First-principles data

| Crystal | Symmetry | Case | Method | Result |
|---|---|---|---|---|
| Pd6SeS | Amm2 | 1 + 1 superlattice | TASK | D(E) averaged from about 0.4 eV below to about 0.4 eV above EF 0.477 states/eV per atom |
| Hf2ZrTiSi4 | Pm | - | r2SCAN | average distance from Hf to its 7 nearest neighbors 2.731 angstrom |